DFT results

Task: estimate the GW (G0W0@PBE) result for rock-salt BaTe [Fm-3m, No. 225].
Answer: calculated band gap 2.5 eV

Task: estimate the DFT-PBEsol result for HfGeN2 [P-6m2].
Answer: calculated band gap 0.0 eV

Q: What does DFT (r2SCAN) give for AlB2-type YB2 [P6/mmm] (+0.75% biaxial strain in the (10-10) plane)?
A: The calculated band gap is 0.0 eV.
In the lab, unstrained YB2 (P6/mmm) shows a band gap of 0 eV (metallic, no gap).

Q: What does DFT-PBE give for AlAgRuTi [I-4m2, No. 119]?
A: The calculated band gap is 0.0 eV.

Task: estimate the DFT (LDA) result for Al3Pt2 [P-3m1, No. 164].
Answer: calculated band gap 0.0 eV

Task: estimate the DFT-PBEsol result for Mg2YB6 [R-3m, No. 166].
Answer: calculated band gap 0.0 eV

Q: What does WC give for ordered Sn0.25Si0.75 [P3m1, No. 156] (-2.4% biaxial strain in the (0001) plane, other dimensions held)?
A: The calculated band gap is 0.0 eV.

Task: estimate the DFT (r2SCAN) result for TiTa2C3 [P-3m1, No. 164].
Answer: calculated band gap 0.0 eV

Q: What does DFT (r2SCAN) give for YB6 [Pm-3m, No. 221] (at 10 GPa)?
A: The calculated band gap is 0.0 eV.

Q: What does DFT (LDA) give for rock-salt ZnO?
A: The calculated band gap is 1.1 eV.
In experiments on ZnO (P63mc), the band gap is 3.44 eV (0 K, direct).

Q: What does GW (G0W0@PBE) give for cubic perovskite CaCsF3 [Pm-3m, No. 221] (at 6 GPa)?
A: The calculated band gap is 11.1 eV.

Task: estimate the r2SCAN+rVV10 result for graphite (C) [P6_3/mmc, No. 194].
Answer: calculated band gap 0.0 eV
Experimentally, it has a band gap of 0.0 eV (graphite, 0 K).